First-principles data

Q: What does r2SCAN+rVV10 give for Sn2O3 [C2/m] (remark: without LO-TO splitting)?
A: The highest-frequency Γ mode without LO–TO splitting is 686 cm-1.

Task: estimate the r2SCAN with spin–orbit coupling result for SnAu2BaS4 [C222_1] (remark: The undoped crystal's own electrons and holes change the coefficient by 10 μV/K or more up to 10¹⁸ per cm³ at 900 K, and the second set's often at heavier doping and lower temperature too. Those values hang on the gap, and on giving electrons and holes the same relaxation time. r2SCAN usually makes a gap too narrow. HSE06 gives these bands a gap of 1.40 eV).
Answer: ratio of electrical conductivity to relaxation time at 600 K without doping 0.00031 ×10¹⁸ per Ω m s and ratio of electrical conductivity to relaxation time at 900 K without doping 0.011 ×10¹⁸ per Ω m s

Q: What does PBEsol+U give for CuSr2O2F2 [I4/mmm] (remark: without LO-TO splitting)?
A: The highest-frequency Γ mode without LO–TO splitting is 480 cm-1.

Task: estimate the r2SCAN meta-GGA result for AgBO2 [I-42d].
Answer: largest thickness-shear coupling k² 0.2 %, thin-film piezo coefficient e31f (max.) 0.17 C m⁻² and maximum harvesting FOM (e_31,f)²/(ε_0ε_r) 0.25 GPa

Task: estimate the r2SCAN meta-GGA result for Ba3SrMg4F16 [Cm].
Answer: largest longitudinal component of the piezoelectric stress tensor in any direction 0.63 C m⁻², maximum longitudinal piezoelectric strain coefficient 14.2 pC/N, highest piezoelectric d constant for shear deformation 34.7 pC/N, magnitude of the hydrostatic piezoelectric coefficient d_h 4.8 pC/N, largest longitudinal open-circuit electric field per unit uniaxial stress 112 mV m/N and maximum k_t² 4.8 %

Q: What does r2SCAN meta-GGA give for Al9Ni2Sr [P6/mmm]?
A: The EPC constant λ is 0.34, the relative contribution of the three lowest phonon branches to λ is 22 %, the superconducting transition temperature is 0.00 K, the superconducting Tc from anisotropic theory is 0.00 K, the electronic specific heat coefficient γ including electron-phonon enhancement is 11 mJ/(K² mol of formula units) and the sum of the spin-up and spin-down DOS at the Fermi energy is 0.29 per eV per atom.

Q: What does r2SCAN meta-GGA give for SnP3O9 [P312] (remark: has imaginary modes)?
A: The wavenumber of the most imaginary phonon mode is -33 cm-1 and the high-frequency edge of the phonon DOS is 1356 cm-1.

Q: What does r2SCAN meta-GGA give for MoBa2O3F4 [Cc] (remark: signs depend on the cell's orientation)?
A: The piezoelectric modulus d11 is 3.0 pC/N, the piezoelectric modulus d12 is 5.7 pC/N, the piezoelectric modulus d13 is -9.5 pC/N, the piezoelectric modulus d15 is 18.8 pC/N, the piezoelectric modulus d24 is 2.7 pC/N and the piezoelectric modulus d26 is -3.5 pC/N.

Q: What does r2SCAN meta-GGA give for Cu3V2Sb4 [P6_3/mmc]?
A: The one-dimensional rms displacement of V atoms at 298 K is 0.068 Å, the one-dimensional rms displacement of Cu atoms at 298 K is 0.121 Å and the one-dimensional rms displacement of Sb atoms at 298 K is 0.085 Å.

Task: estimate the r2SCAN+rVV10 result for Li2CsCl3 [Pbcn].
Answer: Cs a-axis RMS displacement at 298 K 0.179 Å, rms displacement of Cs along the b axis at 298 K 0.183 Å, square root of the c-axis mean-square displacement (MSD) of Cs at 298 K 0.162 Å, Li a-axis RMS displacement at 298 K 0.150 Å, rms displacement of Li along the b axis at 298 K 0.168 Å and square root of the c-axis mean-square displacement (MSD) of Li at 298 K 0.161 Å

Q: What does r2SCAN meta-GGA give for SnHfO4 [I-4m2] (300 K)?
A: The median group velocity of heat-carrying phonons along the direction of lowest thermal conductivity is 2.0 km s⁻¹ and the median phonon lifetime (heat-carrying modes, minimum-κ direction) is 26 ps.

Q: What does r2SCAN meta-GGA give for ordered CuGaSe1.5S0.5 [C2] (300 K)?
A: The 50% thermal conductivity accumulation frequency at 100 nm grain size is 50 cm-1 and the 90% thermal conductivity accumulation frequency at 100 nm grain size is 96 cm-1.

Q: What does r2SCAN meta-GGA give for BaXe5F22As2 [Fmmm]?
A: The calculated band gap is 3.34 eV.

Task: estimate the r2SCAN meta-GGA result for MnP-type NiGe.
Answer: one-dimensional rms displacement of Ni atoms at 298 K 0.074 Å and one-dimensional rms displacement of Ge atoms at 298 K 0.072 Å

Task: estimate the r2SCAN meta-GGA result for BeSnAsP [I212121].
Answer: low-frequency dielectric constant 12.5

Q: What does HSE06 with spin–orbit coupling give for Sr2Ca3P4 [P21/c]?
A: The Seebeck coefficient S of the undoped material at 900 K is -226 μV/K.

Task: estimate the r2SCAN meta-GGA result for LaMn4Al8 [I4/mmm].
Answer: thermal pressure slope ∂P_th/∂T along a at 300 K 3.6 MPa/K, b-axis thermal pressure coefficient at 300 K 3.6 MPa/K and thermal pressure slope ∂P_th/∂T along c at 300 K 3.8 MPa/K

Task: estimate the HSE06 with spin–orbit coupling result for electrons in CeLi8O6 [R-3] (remark: The electrons are so heavy that they may hop rather than move in bands, which the calculation assumes).
Answer: Seebeck coefficient at 300 K and a carrier concentration of 1e+18 cm⁻³ -829 μV/K, Seebeck coefficient at 300 K and a carrier concentration of 1e+19 cm⁻³ -630 μV/K, Seebeck coefficient at 300 K and a carrier concentration of 1e+20 cm⁻³ -432 μV/K and Seebeck coefficient at 300 K and a carrier concentration of 1e+21 cm⁻³ -228 μV/K

Q: What does HSE06 hybrid DFT give for RuSiP3O11 [R-3c]?
A: The ion-clamped dielectric constant is 2.86, the refractive index is 1.69, the birefringence is 0.000, the normal-incidence reflectance below the band gap is 0.066 and the optical polarizability is 17.8 Å³ per formula unit.

Task: estimate the HSE06 with spin–orbit coupling result for electrons in H3O5LiS [Pna2_1].
Answer: Seebeck coefficient at 600 K and a carrier concentration of 1e+18 cm⁻³ -514 μV/K, Seebeck coefficient at 600 K and a carrier concentration of 1e+19 cm⁻³ -318 μV/K and Seebeck coefficient at 600 K and a carrier concentration of 1e+20 cm⁻³ -139 μV/K

Q: What does r2SCAN+rVV10 give for Sr2SbH [P4/nmm]?
A: The one-dimensional rms displacement of Sr atoms at 298 K is 0.104 Å, the one-dimensional rms displacement of Sb atoms at 298 K is 0.096 Å and the one-dimensional rms displacement of H atoms at 298 K is 0.156 Å.

Q: What does r2SCAN+rVV10 give for La2Br5 [P2_1/m] (600 K)?
A: The frequency at which the normalised accumulated lattice thermal conductivity reaches 50% is 29 cm-1 and the frequency at which the normalised accumulated lattice thermal conductivity reaches 90% is 81 cm-1.

Task: estimate the r2SCAN meta-GGA result for half-Heusler SnIrNb.
Answer: conduction-band Fröhlich electron–phonon coupling constant 0.196, electron polaron stabilization energy 5.8 meV, electron-polaron mass m_pol 0.26 m_0 and mean longitudinal optical phonon energy 30 meV

Q: What does r2SCAN meta-GGA give for NbSr3NaO6 [R-3c] (600 K)?
A: The phonon thermal conductivity is 2.1 W/(m K), the isotope-pure lattice thermal conductivity (LTC) is 2.1 W/(m K), the lattice thermal conductivity at a crystallite size of 100 nm is 1.8 W/(m K), the lattice thermal diffusivity (D_lat) is 0.79 mm²/s, the heat capacity at constant volume (C_v) is 2.71 MJ/(m³ K) and the heat-capacity-weighted anharmonic linewidth (% of frequency) is 6.0.